Computed values

Task: estimate the PET-OMat-S (machine-learned potential) result for Pt2Cu3 intermetallic (R-3m, No. 166).
Answer: lowest zone-centre optic mode frequency (negative when imaginary) 45.37 cm-1

Task: estimate the Stillinger-Weber (force field) result for Zn7S4Se3 (R3m, No. 160).
Answer: elastic modulus C44 26.72 GPa, VRH Poisson's ratio 0.339, polycrystalline longitudinal elastic wave velocity vl 5.139 km/s, transverse sound velocity vt of the polycrystalline aggregate 2.538 km/s and Debye temperature ΘD from the average sound velocity 307.1 K

Task: estimate the HSE06@PBE result for Sn2OH2 (C2/m, No. 12).
Answer: computed electronic band gap 0.8 eV

Task: estimate the PET-MAD-S 1.6 (machine-learned potential) result for hafnium tantalum niobium carbide (HfTa2Nb3C6) (Cm, No. 8).
Answer: volume 11 Å^3/atom